First-principles data

r2SCAN+rVV10 gives the Co(0001)/rutile-type SnO$_{2}$(110) interface a spacing of 1.50 Å. r2SCAN+rVV10 gives the Ni(001)/orthorhombic perovskite-type CaSnO$_{3}$(001) interface a spacing of 1.11 Å. r2SCAN+rVV10 gives the Ru(0001)/rock salt-type TiC(110) interface a spacing of 1.41 Å. r2SCAN+rVV10 gives Cu(111) on HfSiO4(100) (zircon structure) a spacing of 1.92 Å. r2SCAN+rVV10 gives the Ir(111)/orthorhombic perovskite-type LaScO$_{3}$(010) interface a spacing of 2.06 Å. r2SCAN+rVV10 gives the Rh(111)/In$_{2}$O$_{3}$(0001) (corundum type) interface a spacing of 2.25 Å. r2SCAN+rVV10 predicts that the Ir(001)/TiO$_{2}$(001) (anatase type) interface has a spacing of 1.70 Å. r2SCAN+rVV10 gives Au(001) on Al2O3(100) (β-gallia structure) a spacing of 2.84 Å. r2SCAN+rVV10 predicts that the Co(0001)/rock salt-type MgO(001) interface has a spacing of 2.52 Å. r2SCAN+rVV10 predicts that Bi(0001) on KCl(001) (rock salt structure) has a spacing of 3.74 Å. r2SCAN+rVV10 predicts that the Pd(111)/spinel-type ZnAl$_{2}$O$_{4}$(001) interface has a spacing of 2.35 Å. r2SCAN+rVV10 predicts that Ag(111) on BeO(10−10) (wurtzite structure) has a spacing of 2.64 Å. r2SCAN+rVV10 gives the In(101)/SrO-terminated cubic perovskite-type SrTiO$_{3}$(001) interface a spacing of 2.73 Å. r2SCAN+rVV10 gives the Ni(111)/orthorhombic perovskite-type NaTaO$_{3}$(120) interface a spacing of 1.32 Å. r2SCAN+rVV10 gives the Bi(0001)/TiO$_{2}$(101) (anatase type) interface a spacing of 2.43 Å. r2SCAN+rVV10 gives Ag(111) on TaN(110) (rock salt structure) a spacing of 2.37 Å.